- monoclinic AlB3Sb3As in Pm: SevenNet-l3i5 (machine-learned potential) formation energy per atom 0.31 eV atom⁻¹
- tetragonal ZnCaO2 in P-4m2: r²SCAN formation energy per atom -2.27 eV atom⁻¹
- monoclinic Mg4PbTe2SSe2 in Cm: SOGGA formation energy per atom -0.90 eV atom⁻¹
- MgLa2Y in I-4m2: r2SCAN+SOC formation energy per atom 0.01 eV atom⁻¹